We ran r²SCAN ΔSCF on r²SCAN+rVV10 geometries on a surface Hf atom (bonded to 4 O and 2 F, and to Cl of the adsorbate; 1.0 Å below the adsorbate-free surface's top heavy atom) beside intact adsorbed TiCl4 on fluorinated monoclinic HfO2(001), with 7.6 bridging F per nm² (coverage 0.95 per nm²) (remark: its lab check passed, but had no case like this; one of several forms of this termination; the surface is metastable, as it has a lower form; less sure for a transition metal in a compound) and found that its Hf 4f7/2 chemical shift referenced to the substrate's own Hf 4f7/2 line is 0.06 eV, its ΔBE_initial(Hf 4f7/2) vs. substrate peak is -0.13 eV and its final-state (screening) contribution to the Hf 4f7/2 binding energy shift from the substrate line is 0.19 eV.